First-principles data

With HSE06 hybrid DFT, we obtain for BiPbBS4 [P21] a computed minimum direct energy gap of 2.82 eV, a computed band gap including spin-orbit coupling of 2.14 eV and a computed minimum direct band gap with spin-orbit coupling of 2.26 eV.

With r2SCAN meta-GGA, we obtain for AgZr2Y [P4mm] an atomic volume of 24 A^3/atom.

With r2SCAN meta-GGA, we obtain for Pt3Pd2Sb2 [C2/m] a ρλ figure of merit along the worst transport axis of 22.9 ×10⁻¹⁶ Ω m².

Calculations on Ca4MnF10 [R-3m] with r2SCAN+U shifted to the HSE06 gap yield a refractive index in the long-wavelength limit of 1.48, an electronic contribution to the dielectric constant of 2.20, a n(589 nm) of 1.49, an optical anisotropy Δn in the long-wavelength limit of 0.000, a Δn(589 nm) of 0.001 and an Abbe no. of 94.

With r2SCAN+rVV10, we obtain for GdKFr2Cl6 [Fm-3m] an effective density of states in the valence band at 300 K of 9.3e+20 per cm³, an E(VB) − E(VB−1) in the spin channel of the valence-band maximum of 0.00 eV and an energy separation between the spin-up and spin-down valence-band maxima of 0.00 eV.

Calculations on SnNi8Y3 [R3m] with r2SCAN meta-GGA yield a ρλ figure of merit along the worst transport axis of 25.3 ×10⁻¹⁶ Ω m² and a current spin polarization of -6 %.

Calculations on PaScLiS4 [Imma] with r2SCAN meta-GGA yield a principal component of the electric field gradient at the lithium site of -0.036 ×10²¹ V/m², a Li quadrupolar asymmetry parameter ηQ of 0.61, a magnitude of the Li quadrupole coupling constant of 0.035 MHz, a highest zero-field quadrupole resonance frequency of the Li nuclei of 0.018 MHz, a principal component of the electric field gradient at the scandium site of 0.41 ×10²¹ V/m² and a Sc quadrupolar asymmetry parameter ηQ of 0.14.

With r2SCAN+rVV10, we obtain for CeS3 [P21/m] an in-plane electron effective mass of 12 m₀, a DOS effective mass md* of the conduction band of 27 m₀, an effective DOS Nc (T = 300 K) of 3.4e+21 per cm³, a ΔE to next CB of 0.00 eV, a hole effective mass of 2.3 m₀ and a hole effective mass parallel to the layers of 1.6 m₀.

With r2SCAN meta-GGA, we obtain for In2CuS4 [Imma] an E(VB) − E(VB−1) in the spin channel of the valence-band maximum of 0.01 eV.

Calculations on IrRhV2 [Cmmm] with r2SCAN meta-GGA yield a partial DOS of V 3d states at EF per eV and V atom of 1.19, a partial DOS of Rh 4d states at EF per eV and Rh atom of 0.36 and a partial DOS of Ir 5d states at EF per eV and Ir atom of 0.34.

With r2SCAN+rVV10, we obtain for GaY6As2 [P-62m] an atomic volume of 25 A^3/atom.

With r2SCAN+SOC, we obtain for MgGeF6 [R-3] a r2SCAN-calculated gap including spin-orbit effects of 7.19 eV.